Calculated properties

We ran r2SCAN+D3(BJ) on a neutral missing Ta atom in trigonal Hf<sub>2</sub>TaS<sub>2</sub>Se<sub>4</sub> in P3m1 (36-atom cell, from the pure elements) and found that its formation energy E<sub>f</sub> is 3.21 eV.